Computed values

According to r2SCAN+rVV10//rev-vdW-DF2, C$_{6}$H$_{6}$* dissociation to cyclo[CCHCHCHCHCH]* and H* over Mo(321) (remark: not checked against measurements) has a reaction energy (each species adsorbed separately) of -0.22 eV.
At the ωB97M-V//r2SCAN+rVV10 level, the reaction O-[C3H9Si]* + Ru(EtCp)2 → O-Ru(EtCp)* + [C3H9Si]EtCp (Ru(EtCp)2 = bis(ethylcyclopentadienyl)ruthenium) at a full inhibitor layer of (dimethylamino)trimethylsilane (bound by SiMe3(NMe2) + H* → SiC3H9* + C2H7N; 0.7 per nm²) on methylated amorphous SiO$_{2}$ with 2.8 Si-CH$_{3}$/nm² and 1.4 OH/nm² (model of SiOCH) (1.45 nm² cell) (remark: not checked against measurements; one patch of a glass that a learned potential made; the slab may have a lower form) shows a reaction energy (from the separated reactants to the adsorbed products) of 2.60 eV and a reaction energy (from the separated reactants to the separated products) of 3.62 eV.
At the optB88-vdW//r2SCAN+rVV10 level, the reaction CCTBA → Co2(CO)6* + C6H10* (CCTBA = dicobalt hexacarbonyl tert-butylacetylene) on bare Ru(0001) surface (1.01 nm² cell) (remark: not checked against measurements; other bonds change too) shows a reaction energy (from the separated reactants to the adsorbed products, with the surface annealed) of -6.28 eV.